DFT results

HSE06 predicts that Ba2OsBiO6 (R-3) (+1.5% uniaxial strain along [1-100]) (remark: not the ground state; without LO-TO splitting) has a highest phonon wavenumber at q = 0 (without LO–TO splitting) of 750 cm-1.
PBEsol predicts that InGaZnO4 (R3m) (+2% biaxial strain in the (0001) plane) (remark: without LO-TO splitting) has a highest phonon wavenumber at q = 0 (without LO–TO splitting) of 625 cm-1.
HISS gives RuRh3Al4 (P4/mmm) (remark: without LO-TO splitting) a highest phonon wavenumber at q = 0 (without LO–TO splitting) of 440 cm-1.
PBEsol predicts that TaMo5 (P2/m) (remark: doubtful: it relaxed to a cell whose proportions differ from the given one's by over 8%; without LO-TO splitting) has a highest phonon wavenumber at q = 0 (without LO–TO splitting) of 271 cm-1.
SevenNet-0 (machine-learned potential) predicts that KMgCuS2 (P2/c) (remark: without LO-TO splitting) has a highest phonon wavenumber at q = 0 (without LO–TO splitting) of 392 cm-1.
SevenNet-0 (machine-learned potential) gives Ba2TaO4 (I4/mmm) (remark: without LO-TO splitting) a highest phonon wavenumber at q = 0 (without LO–TO splitting) of 452 cm-1.
PBEsol gives RhCu2Mg3 (P4/mmm) (remark: without LO-TO splitting) a highest phonon wavenumber at q = 0 (without LO–TO splitting) of 318 cm-1.
HSE06 predicts that Fe5Ge (P-3m1) (remark: without LO-TO splitting) has a highest phonon wavenumber at q = 0 (without LO–TO splitting) of 307 cm-1.
PBEsol gives RhPSe (P2_13) (remark: without LO-TO splitting) a highest phonon wavenumber at q = 0 (without LO–TO splitting) of 391 cm-1.
HISS predicts that Hf2Ge (I4/mcm) (remark: without LO-TO splitting) has a highest phonon wavenumber at q = 0 (without LO–TO splitting) of 254 cm-1.
PET-OMAD-S (machine-learned potential) predicts that Ca2AgAu (Amm2) (remark: without LO-TO splitting) has a highest phonon wavenumber at q = 0 (without LO–TO splitting) of 198 cm-1.
PBEsol predicts that TiZnGa (P-6m2) (remark: without LO-TO splitting) has a highest phonon wavenumber at q = 0 (without LO–TO splitting) of 265 cm-1.
r²SCAN predicts that Cr3N (P6_322) (remark: without LO-TO splitting) has a highest phonon wavenumber at q = 0 (without LO–TO splitting) of 672 cm-1.
MACE-MPA-0 (machine-learned potential) predicts that Au3Cu5 (Cmmm) ((001) plane strained biaxially by +2.4%, remaining dimensions unchanged) (remark: without LO-TO splitting) has a highest phonon wavenumber at q = 0 (without LO–TO splitting) of 169 cm-1.
PET-OMat-S (machine-learned potential) gives Au2InGaSe2Te2 (C2) (remark: without LO-TO splitting) a highest phonon wavenumber at q = 0 (without LO–TO splitting) of 205 cm-1.
HSE06 predicts that ZrTiZnIn (P4mm) (remark: without LO-TO splitting) has a highest phonon wavenumber at q = 0 (without LO–TO splitting) of 216 cm-1.